| compound | symmetry | method | result |
|---|---|---|---|
| LiFe2F6 | P42nm | r2SCAN+U | r2SCAN+U BTE phonon MFP at 50% thermal conductivity accumulation at room temperature 11.8 nm; four-phonon scattering fraction for heat-carrying modes at room temperature from the Boltzmann transport equation with r2SCAN+U 8.8 % |
| Fe1 Li11 O28 W7 | #8 | r2SCAN+U | r2SCAN+U BTE phonon MFP at 50% thermal conductivity accumulation at room temperature 28.5 nm; four-phonon scattering fraction for heat-carrying modes at room temperature from the Boltzmann transport equation with r2SCAN+U 12.4 % |
| Cu1 O3 Ti1 | #2 | r2SCAN+U | r2SCAN+U BTE phonon MFP at 50% thermal conductivity accumulation at room temperature 46.0 nm; four-phonon scattering fraction for heat-carrying modes at room temperature from the Boltzmann transport equation with r2SCAN+U 11.0 % |
| Cu2 Ni1 O2 | #15 | r2SCAN+U | r2SCAN+U BTE phonon MFP at 50% thermal conductivity accumulation at room temperature 15.0 nm; four-phonon scattering fraction for heat-carrying modes at room temperature from the Boltzmann transport equation with r2SCAN+U 16.0 % |
| Mg1 Mo2 O5 | #63 | r2SCAN+U | r2SCAN+U BTE phonon MFP at 50% thermal conductivity accumulation at room temperature 40.7 nm; four-phonon scattering fraction for heat-carrying modes at room temperature from the Boltzmann transport equation with r2SCAN+U 14.3 % |
| Mg1 O3 V1 | #63 | r2SCAN+U | r2SCAN+U BTE phonon MFP at 50% thermal conductivity accumulation at room temperature 65.4 nm; four-phonon scattering fraction for heat-carrying modes at room temperature from the Boltzmann transport equation with r2SCAN+U 22.3 %; enhancement of lattice thermal conductivity by isotopic purification at room temperature (r2SCAN+U) 0.63 % |
| orthorhombic CaMnO3 | - | r2SCAN+U | r2SCAN+U BTE phonon MFP at 50% thermal conductivity accumulation at room temperature 40.7 nm; four-phonon scattering fraction for heat-carrying modes at room temperature from the Boltzmann transport equation with r2SCAN+U 7.1 % |
| Li3 Ni5 O10 | #1 | r2SCAN+U | r2SCAN+U BTE phonon MFP at 50% thermal conductivity accumulation at room temperature 27.0 nm; four-phonon scattering fraction for heat-carrying modes at room temperature from the Boltzmann transport equation with r2SCAN+U 6.0 %; enhancement of lattice thermal conductivity by isotopic purification at room temperature (r2SCAN+U) 1.2 % |